DFT results

DD-RSH-CAM predicts that H on O's site in alpha-NbO2 (I41/a) (on the 16f site with 3 Nb neighbours at a mean 2.04 Å) (remark: may be too shallow; a charge may not be stable; this method missed its lab check on levels) has a ZPL position for hole capture by a center of charge 0 of 1.12 eV, a relaxation energy for hole capture in charge state 0 of 0.54 eV, an average phonon energy ⟨ħω⟩ for hole trapping at a defect of charge 0 of 67 meV, a Huang–Rhys factor (lower bound) for hole capture in the 0 charge state of 8.0, a classical activation barrier to radiationless hole capture at a centre of charge 0 of 0.16 eV and a peak photon energy emitted if hole capture by the 0 charge state is radiative of 0.58 eV.

ωB97M-V//PBE0-D3(BJ) gives the gas-phase reaction Sc(vinyl)3 → ScH(vinyl)2 + C2H2 (remark: not checked against measurements) a ΔH_298K for the reaction of 193.0 kJ mol⁻¹, a free energy change ΔG for the reaction at 298 K, 1 bar of 153 kJ mol⁻¹, a free energy change ΔG for the reaction at 500 K, 1 bar of 123 kJ mol⁻¹ and a free energy change ΔG for the reaction at 700 K, 1 bar of 94 kJ mol⁻¹.

r2SCAN predicts that an O atom (bonded to 2 In, 1 Ga and 1 Zn; 3.26 Å from the defect) (the lower in coupling of 2 such) at an O vacancy holding two H (charge +2; as one H on metal and a hydroxyl; the missing O was bonded to 1 Ga and 3 Zn; nearest metals Zn at 1.8 Å, Zn at 1.9 Å, Zn at 2.7 Å, Ga at 3.1 Å and In at 3.4 Å) in a-InGaZnO4 (remark: such values missed their lab check; a learned potential made the glass) has a ¹⁷O C_Q of 2.26 MHz and a η (EFG) of 0.79.

PBEsol gives Cu2La (P6/mmm, no. 191) (cell and coordinates from the r²SCAN meta-GGA) an areal ballistic conductance for transport normal to the (0001) plane of 0.496 ×10¹⁵ S/m², an areal ballistic conductance for transport normal to the (10-10) plane of 0.697 ×10¹⁵ S/m², an areal ballistic conductance for transport normal to the (11-20) plane of 0.722 ×10¹⁵ S/m² and an areal ballistic conductance for transport normal to the (10-11) plane of 0.645 ×10¹⁵ S/m².

harmonic transition-state theory on r²SCAN+rVV10//rev-vdW-DF2 gives the reaction Ru(chd)(CO)3* → Ru(CO)3* + chd* on Ru(0001) precovered with 7.5 O per nm² (1.59 nm² cell, chd: 1,3-cyclohexadiene) (remark: the same calculation in rev-vdW-DF2 missed its lab check on clean surfaces' barriers; only an estimate, as no saddle converged; may be too fast, as any rise to the separated fragments isn't counted) a log10 of the forward rate constant in s⁻¹ at 200 °C of -11.8, a log10 of the forward rate constant in s⁻¹ at 300 °C of -6.8, a log10 of the forward rate constant in s⁻¹ at 400 °C of -3.3 and a base-10 logarithm of the reaction probability per incident gas molecule at 300 °C, if not blocked by the layer of -1.1.

HISS predicts that host-network oxygen near the interface of a-In3GaZn2O8 covered by a-Al2O3 (4.2 Å into the amorphous In3GaZn2O8 from interface 2, total charge +1, reaction: O-H → H on another O, sought towards the channel's middle) (remark: one path at one site in one model; not checked against measurements) has an Ea (forward) of 0.31 eV.

G0W0@r²SCAN + r²SCAN relaxation energies gives interstitial As in InAl7N8 (Cm) (an ordered alloy) (remark: a lower state may be missing; the guest may have taken a host atom's site; an unsure finite-size correction; the host's gap may be too narrow; not converged with the cell's size; not checked against measurements) a (5+/3+) charge transition level above the VBM of 1.36 eV.

RPBE on r²SCAN geometries predicts that amorphous Ti42C17N41 with one Ti atom replaced by Au (site-averaged) (remark: not checked against measurements; a learned potential made the glass; some hops don't start from their lowest state; only 2 sites gave a value; sites were chosen for an easy hop of the host's atom) has a vacancy-mediated migration barrier into an adjacent Ti vacancy of 0.21 eV.

r²SCAN+rVV10 predicts that MoO2Cl2 adsorbed on a full inhibitor layer of pinacolborane (bound by HBpin + H* → BC6H12O2* + H2; 2.8 per nm²) on amorphous SiO2 with 4.1 OH/nm² (surface cell area 1.45 nm²) (remark: one patch of a glass that a learned potential made; the reference layer relaxed to a lower form; the slab has a lower form) has a minimum Mo(molecule)–H(inhibitor) distance of 2.95 Å, a vertical distance of the precursor's Mo above the undisturbed layer's highest heavy atom of 0.3 Å and a net charge of the adsorbed molecule by Bader charge analysis of -0.01 e.

r²SCAN+rVV10//rev-vdW-DF2 predicts that the dissociation of adsorbed CH2CH into adsorbed C2H2 and H on the Al/Rh-terminated RhAl(110) surface (remark: not checked against measurements) has an energy change of the surface reaction, each species adsorbed on its own of -0.52 eV.

HSE06 gives a substitutional technetium impurity at the magnesium site (Tc_Mg) in rock-salt MgO (minimum-energy configuration at every charge state) (remark: the supercell may bias an open shell's anisotropy; not checked against measurements) a change in defect formation energy at -1.5% volumetric strain under hydrostatic deformation, charge state 0 of 46 meV, a change in defect formation energy at +1.5% volumetric strain under hydrostatic deformation, charge state 0 of -42 meV, a change in defect formation energy at -2% biaxial strain in the (001) plane, most favorable orientation, charge state 0 of 69 meV, a change in defect formation energy at +2% biaxial strain in the (001) plane, most favorable orientation, charge state 0 of -76 meV, a formation enthalpy change of the defect in charge state 0 with uniaxial loading along [110] to -1% strain, preferred orientation of 10 meV and a formation enthalpy change of the defect in charge state 0 with uniaxial loading along [110] to +1% strain, preferred orientation of -25 meV.

RPBE//rev-vdW-DF2 gives CH2CCH2 on Al/Ir-terminated IrAl(110) (remark: the same calculation in rev-vdW-DF2 missed its lab check on binding energies) an adsorption free energy in the harmonic approximation at 200 °C and 10 Pa of 0.54 eV, an adsorption free energy in the harmonic approximation at 300 °C and 10 Pa of 0.81 eV and an adsorption free energy in the harmonic approximation at 400 °C and 10 Pa of 1.08 eV.

LAK ΔSCF on r²SCAN geometries gives an In atom (neighbours O at 1.99, 2.15, 2.16, 2.17 and 2.24 Å; nearest metal Ga at 2.98 Å) in a-InGaZnO (In:Ga:Zn = 3:1:2) (quenched sample no. 1, free of defects) (remark: not checked against measurements; a learned potential made the glass) an EB(In 3d) − ⟨EB(In 3d, defect-free film)⟩ of 0.25 eV.

PBE0-D3(BJ)/SMD//B3LYP-D4 predicts that the cleavage of the B–O bond in the borosilicate glass model cluster B(OH)2-OSi(OH)3 by aqueous H2SO4 (3 additional explicit water molecules, 1 M preassociated etchant, associative pathway) (remark: this method missed its lab check) has a largest free energy barrier at 25 °C measured from the reactants or any preceding minimum of 60.9 kJ mol⁻¹ and a log10 k (Eyring, per bond, k in s⁻¹, 25 °C, 1 M preassociated etchant) of 2.1.

LAK on r²SCAN geometries predicts that an O atom (bonded to 1 Ga and 2 Zn at 1.81 to 1.97 Å) in non-crystalline Ga-Zn oxide of metal composition Ga:Zn = 1:2 (quenched sample no. 1, free of defects) (remark: such values missed their lab check; a learned potential made the glass; the sign means little, as η is near 1) has a ¹⁷O C_Q of -3.96 MHz.

r2SCAN gives polar orthorhombic (Pca21) Hf0.75Zr0.25O2 with Ga on 6.25% of the cation sites and compensating vacancies on 1.56% of the O sites (stress-free, one quasi-random Hf23Zr7Ga2O63 cell, single domain, axis 1 the long one and 3 along the polarization as counted from fluorite) (remark: not checked against measurements) a piezoelectric charge coefficient (d33) of -1.1 pm/V, a piezoelectric charge coefficient (d31) of -5.6 pm/V, a piezoelectric charge coefficient (d32) of -2.1 pm/V, a piezoelectric charge coefficient (d15) of -5.9 pm/V, a piezoelectric charge coefficient (d24) of 9.9 pm/V and a d33,f with in-plane substrate clamping, along c of -3.15 pm/V.

r²SCAN+rVV10 predicts that the etch step (*Si)SiHF2 + HF(g) → *SiH + SiHF3(g) (HF breaking the last Si-Si back bond) on Si(111), with one H on each top Si atom (1.15 nm² cell) has a ΔZPE of activation from the adsorbed state of -0.11 eV, a zero-point correction to the apparent activation barrier, measured from the separated reactants of -0.05 eV, a change in zero-point energy on adsorption, before reaction of 0.06 eV and a zero-point contribution to the reaction energy with reactants and products both at infinite separation of 0.02 eV.

PBE0-D3(BJ)//ωB97X-D3(BJ) gives gaseous C2H4 (name: ethylene) a vertical ionization energy of 10.51 eV and an IE_ad of 10.21 eV.

HSE06 gives a single-atom Ti adsorbate on the Se face of unsupported Janus 2H MoSSe monolayer (remark: such values missed their lab check) a (2+/1+) charge transition level above the VBM of 0.17 eV, a (2+/1+) charge transition level below the CBM of 1.93 eV and a Fermi-level position of the +2/+1 charge-state transition, with the vacuum level as zero of -5.89 eV.

harmonic transition-state theory on optB88-vdW//rev-vdW-DF2 gives the reaction CHNH* → CH* + NH* on Rh(111) (remark: the same calculation in rev-vdW-DF2 missed its lab check on barriers) a log10 of the forward rate constant in s⁻¹ at 200 °C of 2.1, a log10 of the forward rate constant in s⁻¹ at 300 °C of 4.0, a log10 of the forward rate constant in s⁻¹ at 400 °C of 5.4 and a log10 of the backward rate constant in site⁻¹ s⁻¹ at 300 °C and unit coverages of -1.5.

scalar-relativistic r²SCAN predicts that an isolated system of one neutral technetium atom and one neutral barium atom (spin-polarized (unrestricted), lowest state found) has a net unpaired electron count at an internuclear distance of 0.8 Å of 1, a net unpaired electron count at an internuclear distance of 0.9 Å of 1, a net unpaired electron count at an internuclear distance of 1 Å of 1, a net unpaired electron count at an internuclear distance of 1.1 Å of 1, a net unpaired electron count at an internuclear distance of 1.2 Å of 1 and a net unpaired electron count at an internuclear distance of 1.3 Å of 1.

ωB97M-V/SMD//B3LYP-D4 gives the first intermediate in the aqueous cleavage of the Si-C bond of SiF3-CH3 (a cluster model of a low-k organosilicate) by F⁻ with NH4⁺ (3 further explicit waters, etchant at 1 mol/L, its parts already together, associative path; at this point: adduct) a Si-C Wiberg bond order (bond to the leaving group) of 0.80, an IAO charge on the central Si atom of 1.94 e and an IAO charge on the leaving C of -0.94 e.

ωB97M-V//ωB97X-D3(BJ) predicts that the gas-phase dissociation Zn(NMe2)2⁺ → Zn(NMe2)⁺ + NMe2 (remark: not checked against measurements) has a ΔE of dissociation at 0 K of 2.83 eV.

LDA predicts that AlN in the flat-layer P6_3/mmc-type hexagonal structure (planarity imposed), 8.33% of cation sites occupied by La (0% biaxial strain relative to the wurtzite phase's (0001) plane, one Al44La4N48 SQS cell) (remark: not checked against measurements) has a lattice parameter a of 3.162 Å and a unit-cell parameter c of 4.633 Å.

rev-vdW-DF2//r²SCAN+rVV10 predicts that the reaction Hf(NMe2)4 → HfC8H24N4(H)* (in which the surface's O-H bond parts, with what it took from the surface in brackets; Hf(NMe2)4 = tetrakis(dimethylamido)hafnium) at a full inhibitor layer of aniline (bound by aniline + OH* → C6H6N* + H2O; 4.2 per nm²), less one molecule per cell, on amorphous HfO2 with 6.7 OH/nm² (surface cell area 1.19 nm²) (remark: not checked against measurements; one patch of a glass that a learned potential made) has a reaction energy to the adsorbed products, relative to the separated reactants of -1.05 eV.

r2SCAN predicts that a substitutional rhodium impurity at the gallium site (Rh_Ga) in CuAu-I AlAs2Ga (chemically ordered alloy) has a Bader charge on Rh for defect charge state q = +2 of -0.03 e, a Bader charge on Rh for defect charge state q = +1 of -0.03 e and a Bader charge on Rh for defect charge state q = -2 of -0.12 e.

a collision-limit estimate on r²SCAN-D4//PBE0-D3(BJ) gives the gas-phase reaction AsH2(OSiMe3) → AsH2 + OSiMe3 (remark: not checked against measurements) a maximum possible log10 k∞ at 200 °C, k∞ in s⁻¹ of -16.0, a maximum possible log10 k∞ at 300 °C, k∞ in s⁻¹ of -10.0 and a maximum possible log10 k∞ at 400 °C, k∞ in s⁻¹ of -5.8.

PBEsol ΔSCF on HSE06 geometries gives the mean line of the regular Si atoms inside the amorphous SiO2 on the channel's upper face in a stack of HfO2/SiO2 on Si(001) (remark: one small model of the interface; includes this model's interface dipole) a binding-energy separation between the Si 2p core level and the VBM of Si (calibrated with one measured line) of 103.04 eV.

r²SCAN+rVV10 predicts that a neutral Bi atom on Si's site in H-terminated Si(001)-(2×1) (cell area 2.36 nm²) (remark: this method missed its lab check; the dopant has lost some of that site's bonds) has a segregation energy from the ninth atomic layer to the top atomic layer (negative if favourable) of -0.28 eV.

HSE06+rVV10 on r²SCAN+rVV10 geometries gives one Y atom on free-standing monolayer 1H-MoS2 with one Mo vacancy (remark: not checked against measurements; a trap on the path costs more to leave; leaving the opening costs more; this method shows no barrier at that structure) an Eb for penetration through the sheet, from the landing site of -0.06 eV.

r²SCAN on r²SCAN+rVV10 geometries predicts that a surface Al atom (bonded to 6 Ru and 3 Al, and to C and Co of the adsorbate; 0.1 Å below the adsorbate-free surface's top heavy atom) beside intact adsorbed dicobalt hexacarbonyl tert-butylacetylene on bare RuAl(110) surface (1.00 nm⁻² coverage) (remark: at best metastable, as a reacted form is lower) has a net Bader charge of the aluminum atom in the ground state of 1.94 e and a q_Bader(Al) with the core hole (hole charge included) of 0.59 e.

rev-vdW-DF2 predicts that substitutional Br at a site 3.1 Å below the W(100) surface (remark: this method missed its lab check on pure metals; reference state: run without spin, though it may be magnetic) has an impurity segregation energy, E(this site) − E(same site type 4.6 Å deep) of -0.60 eV.